Calculated properties

formula, space group, case, experiment, theory, remark, result
monoclinic In3GaAl2P6, Cm, "neutral phosphorus vacancy (site 6 of 6), 36-atom cell", -, DD-RSH-CAM, "doubtful: a hybrid seldom loses a moment, so this one has probably kept a false state from its start", computed largest energy gap near the Fermi level 1.083 eV; computed E_LUMO − E_HOMO 0.000 eV; total spin moment per cell 0.000 Bohr magnetons; largest single-site spin moment (m_max) 0.000 Bohr magnetons
cubic Zr4N, Pm-3m, "nitrogen-site oxygen, 1 in 8", -, DFT (LDA), doubtful: it includes the strain energy of another functional's geometry, energy of substitution -2.29 eV
rhombohedral H3SeBr, R3m, -, -, DFT (LDA), doubtful: it relaxed to a cell whose proportions differ from the given one's by over 8%, compression modulus 22 GPa
monoclinic CSiO4, P21, "neutral oxygen vacancy (site 2 of 4), 24-atom cell, from the pure elements", -, MS2, doubtful: it includes the strain energy of another functional's geometry, ΔEf 4.44 eV
orthorhombic CoN2O2I, Pnma, "nitrogen-site sulfur (site 1 of 2), 1 in 16", -, HSE06+D3(BJ), "doubtful: the cells may be in different spin or electronic states, so their differences needn't come from the stated change", computed largest energy gap near the Fermi level 1.493 eV; computed E_LUMO − E_HOMO 1.493 eV; largest single-site spin moment (m_max) 1.684 Bohr magnetons
SnGeIn4Se8, R3m, "neutral In vacancy (4-fold site), 28-atom cell", -, DFT-PBEsol, -, "near-Fermi-level density of states (DOS, window half-width ≈ 0.4 eV) 0.173 states/eV per atom"
ilmenite LN, -, -, "LiNbO3 (trigonal, R3c): band gap = 4.2 eV (single crystal)", DFT-HSE06, -, computed largest energy gap near the Fermi level 5.613 eV; computed E_LUMO − E_HOMO 5.613 eV
Sc2InN3, Pmmn, "(010) surface, 9.1 Å film", -, DFT-PBEsol, -, E_vac − E_VBM 3.98 eV
hexagonal Zr5In, P-62m, "zirconium-site molybdenum (next to 2 In and 10 Zr), 1 in 30", -, r²SCAN+SOC, -, "near-Fermi-level density of states (DOS, window half-width ≈ 0.4 eV) 0.933 states/eV per atom"
CrAlSe3, Cmc21, -, -, MS-B86bl, -, magnetic moment per atom 0.60 μB/atom
monoclinic Ca2AlGeP, P21/m, -, -, vdW-DF3-opt1, -, computed E_LUMO − E_HOMO 0.000 eV
trigonal Y2PtPd3In2, P3m1, "indium-site germanium (next to 6 Pd), 1 in 8", -, DFT-r2SCAN, -, energy of substitution 0.15 eV
orthorhombic Li4CuNBr2, Immm, -, -, PET-OMAD-S (machine-learned potential), without LO-TO splitting, maximum zone-center phonon frequency (no LO-TO splitting) 778 cm-1
monoclinic ZrSnS3Se, Cm, "neutral selenium antisite on the sulfur site (site 1 of 3), 36-atom cell", -, r²SCAN+rVV10, -, computed largest energy gap near the Fermi level 0.215 eV; computed E_LUMO − E_HOMO 0.215 eV
MgLaNS, Pmc21, -, -, DFT-r2SCAN, -, harmonic mean of the directional hole effective masses 1.454 m_0
monoclinic Mg6S5Se, C2/m, "(010) face, 11.1 Å film", -, DFT-HSE06, -, computed E_gap 2.68 eV
trigonal TaWMo2P4, P3m1, -, -, DFT-PBEsol, -, "near-Fermi-level density of states (DOS, window half-width ≈ 0.4 eV) 0.402 states/eV per atom"
MgZn4S4Te, R3m, -, -, OFR2, -, harmonic mean of the directional hole effective masses 0.322 m_0
cubic Ti3Zn3N, Fd-3m, "zinc-site manganese (12-fold site), 1 in 12", -, DFT-r2SCAN, -, "near-Fermi-level density of states (DOS, window half-width ≈ 0.4 eV) 0.584 states/eV per atom; spin polarization ratio near the Fermi energy 3.14 %; total spin moment per cell 3.72 Bohr magnetons; largest single-site spin moment (m_max) 3.427 Bohr magnetons"
monoclinic Ag3PtF7, Cm, -, -, DFT-PBEsol, -, cell parameter a 8.629 angstrom; b-axis lattice constant 7.256 angstrom; length of lattice vector c 5.977 angstrom
V3Ru2Fe2, -, "(0001)-cut slab, about 12 Å thick (on the ordered crystal's own axes)", -, GAM, doubtful, magnetic moment per atom 0.36 μB/atom
rhombohedral SrPd2Ga, R-3m, "neutral gallium vacancy (site 1 of 2), 48-atom cell, from the pure elements", -, DFT-HSE06, doubtful: it includes the strain energy of another functional's geometry, ΔEf 2.05 eV
Hf3NbCN2, Imm2, "neutral Nb vacancy, 35-atom cell", -, DFT-r2SCAN, -, mean radial displacement of the defect's first coordination shell (positive outward) 0.103 angstrom; largest host-atom relaxation distance 0.129 angstrom
chalcopyrite silver aluminium telluride, -, "aluminum-site cobalt, 1 in 8", -, DD-RSH-CAM, -, total spin moment per cell 2 Bohr magnetons; largest single-site spin moment (m_max) 2.712 Bohr magnetons
Pb4Sn3Te7, P-1, -, -, DFT (LDA), -, computed E_LUMO − E_HOMO 0.148 eV
Yb2Au2Pb, P4/mbm, -, -, DFT-PBEsol, "doubtful: the average over energy may be far from the value at the Fermi level itself, and can even change the other way", "near-Fermi-level density of states (DOS, window half-width ≈ 0.4 eV) 4.693 states/eV per atom"
YPtSi2, P21/m, "neutral Si vacancy (4-fold site), 32-atom cell, from the pure elements", -, DFT-r2SCAN, -, ΔEf 1.37 eV
KBaHgSb, F-43m, -, -, DFT-HSE06, -, cell parameter a 8.346 angstrom; ρ_calc 5.699 g/cc; average nearest-neighbor distance 3.614 angstrom; avg. distance from Sb to its 8 NNs 3.614 angstrom
Hf2TiSe6, -, "V substituting for Ti in a sheet, 1 in 4", -, HSE12s, "doubtful: the moment doesn't fit the electron count, so bands are partly filled on this k-mesh", computed largest energy gap near the Fermi level 0.915 eV; computed E_LUMO − E_HOMO 0.000 eV; total spin moment per cell 1.715 Bohr magnetons; largest single-site spin moment (m_max) 1.947 Bohr magnetons
tetragonal CaZn4Si3, P4/mmm, "silicon-site arsenic (5-fold site), 16.7% As", -, DFT-r2SCAN, -, cell parameter a 4.318 angstrom; length of lattice vector c 7.631 angstrom; average of the 5 shortest interatomic distances from the doping site 2.574 angstrom; volume change per atom 2.098 %
orthorhombic NaSrTa2O6, Cmmm, "neutral hydrogen interstitial, 30-atom cell", -, DFT-r2SCAN, -, largest host-atom relaxation distance 0.537 angstrom
InAu2SbBi2, -, "(11-20) film, about 9 Å thick (on the ordered crystal's own axes), with Al for the outermost In", -, SG4, -, "near-Fermi-level density of states (DOS, window half-width ≈ 0.2 eV) 0.458 states/eV per atom"